r²SCAN predicts that ordered Mg0.5Zn0.5O (Pna2_1) has an a-axis length of 5.645 Å, a unit cell dimension b of 6.492 Å, a unit-cell edge length c of 5.161 Å, a theoretical density of 4.273 g/cc, an average nearest-neighbour interatomic distance of 1.964 Å and a minimum nearest-neighbour distance for Zn of 1.977 Å.

SevenNet-l3i5 (machine-learned potential) predicts that GaBP2 (P3m1) has a lowest ω_opt(Γ) (< 0 if imaginary) of 65.70 1/cm.

HSE06 gives CoNiGa2 (P4mm) (remark: doubtful: it includes the strain energy of another functional's geometry) a formation energy of -0.25 eV per atom.

r²SCAN gives ZrPtSb (Pnma) (remark: doubtful: it relaxed to a cell whose proportions differ from the given one's by over 8%) a θD^el of 203.6 K.

SevenNet-l3i5 (machine-learned potential) gives CoNi3GeSi3 (R3) (+1.5% biaxial strain in the (0001) plane) a volume per atom of 11.9 A^3/atom.

PBEsol predicts that SnPb2STe2 (C2/m) (Immm order) (remark: doubtful: it relaxed to a cell whose proportions differ from the given one's by over 8%) has a calculated electronic band gap of 0.14 eV.

rSCAN gives ZnSbP (P3m1) a volume per atom of 20.0 A^3/atom.

AM05 gives NaO3I (R3m) a calculated electronic band gap of 2.30 eV.